Calculated properties

zinc-blende ZnS, interstitial Ge diffusion, q = 0 by r2SCAN (remark: this method missed its lab check) -> migration barrier (in all three dimensions) 0.71 eV
silver subfluoride (Ag2F) (P-3m1), (0001) surface, ending in half a plane of F over Ag by r2SCAN -> surface energy 0.76 J/m²
rhombohedral AgNO3 (R3c, rhombohedral), F substitutional on O by r2SCAN with HSE06 band edges -> transition level above valence band (+1/0) 0.95 eV, transition level below conduction band (+1/0) 2.63 eV, transition level above valence band (0/-1) 1.54 eV, transition level below conduction band (0/-1) 2.04 eV
cubic Laves phase ScAl2 (1 1 1) surface, top layer Sc, then Al and, on the other side, top layer 3 Al, then Sc by r2SCAN -> mean surface energy 1.43 J/m², mean tensile surface stress averaged over directions 1.5 N/m
hexagonal Co2AsTe2 (P63/mmc, hexagonal) by r2SCAN+rVV10 -> exfoliation energy 24.4 meV/Å², exfoliation energy 57 meV/atom, layer states at Fermi level 0.37 per eV per atom, layer work function 4.79 eV, layer thickness between outermost nuclei 5.28 Å
α-Mg3Bi2 (0001) surface (P-3m1, trigonal), top layer half a layer of Mg, then Bi, from the bulk band edges by r2SCAN+rVV10 -> electron affinity 3.49 eV
YxBi1−xVO4 (x = 0.125) (I41/amd, tetragonal), substitutionally disordered alloy by r2SCAN -> formation energy -2.26 eV per atom
Ba0.108Ca0.892O (Fm-3m), random alloy by r2SCAN -> mixing energy 52.7 meV/atom, interaction parameter 1.098 eV per shared site, density 3.79 g/cm³, volume above Vegard's law 0.8 %
La2NiAl4Ge2 (I4/mmm) by r2SCAN -> formation energy -0.67 eV per atom
BaPt2S3 (P41212), interstitial H, in the growth that favours it most by r2SCAN with HSE06 band edges -> formation energy with Fermi level at valence band top (charge +1) 0.55 eV, formation energy with Fermi level at valence band top (charge 0) 1.80 eV, formation energy with Fermi level at valence band top (charge -1) 3.13 eV
cubic CaFe3Ti4O12 (2 1 1) surface (Im-3, cubic), top layer O, then O and Fe2Ti2O2, from the bulk band edges by HSE06 -> ionization potential 5.10 eV
zinc-blende ZnSe (F-43m), Cl on Se's site next to interstitial H by r2SCAN (remark: Cl_Se–H_i(+2) is lower with its parts further apart) -> transition level above valence band (+2/0) 0.55 eV